orthorhombic lanthanum tantalate, Te replacing Ta, 12.5% Te
functional: r²SCAN
total spin moment per cell: 1 Bohr magnetons
largest atomic spin magnetic moment: 0.148 Bohr magnetons

Ir1 Li3 O4 (space group P-1), Na replacing Li (site 1 of 2), 1 in 18
functional: r²SCAN
total spin moment per cell: 0.000 Bohr magnetons
largest atomic spin magnetic moment: 0.918 Bohr magnetons

MgMoN2 (space group P63/mmc), Mn substituting for Mg, 25% Mn
functional: r²SCAN-L
total spin moment per cell: 5 Bohr magnetons
largest atomic spin magnetic moment: 4.273 Bohr magnetons

Cu1 O7 Rb4 Si2 (space group P-1), N replacing O (site 3 of 4), 1 in 14
functional: AM05+U
total spin moment per cell: 3 Bohr magnetons
largest atomic spin magnetic moment: 0.574 Bohr magnetons

Li2 Mn1 Sc1 Se4 (space group P2/m), neutral Se vacancy (next to 3 Li, 2 Mn and 1 Sc), 32-atom cell
functional: HSE12s
total spin moment per cell: 18 Bohr magnetons
largest atomic spin magnetic moment: 4.629 Bohr magnetons

B1 Fe6 Ta2 (space group Fm-3m), neutral B vacancy, 36-atom cell
functional: PBEsol
remark: doubtful
total spin moment per cell: 10.11 Bohr magnetons

GaS (gallium(II) sulfide) (space group R-3m), Cr replacing S, 25% Cr
functional: LDA
remark: doubtful
total spin moment per cell: 0.250 Bohr magnetons
largest atomic spin magnetic moment: 0.245 Bohr magnetons

Ga1 In5 Se5 Te1 (space group P3m1), Ge replacing Ga, 1 in 4
functional: r²SCAN+rVV10
remark: doubtful: the moment doesn't fit the electron count, so bands are partly filled on this k-mesh
total spin moment per cell: 0.556 Bohr magnetons
largest atomic spin magnetic moment: 0.111 Bohr magnetons

delafossite CuGaO2 (space group R-3m), Na substituting for Ga, 25% Na
functional: PBEsol
total spin moment per cell: 2 Bohr magnetons
largest atomic spin magnetic moment: 0.295 Bohr magnetons

Br2 Co1 H4 O2 (space group C2/m), neutral interstitial O, 27-atom cell
functional: LDA
total spin moment per cell: 9 Bohr magnetons
largest atomic spin magnetic moment: 2.455 Bohr magnetons

S4 Te2 W3 (space group Cm), Bi replacing Te (site 1 of 2), 1 in 6
functional: rVV10
remark: doubtful: the moment doesn't fit the electron count, so bands are partly filled on this k-mesh
total spin moment per cell: 0.852 Bohr magnetons
largest atomic spin magnetic moment: 0.127 Bohr magnetons

As1 I6 Mn1 Tl1 (space group P312), neutral interstitial As, 27-atom cell
functional: r²SCAN+rVV10
total spin moment per cell: 14 Bohr magnetons
largest atomic spin magnetic moment: 4.607 Bohr magnetons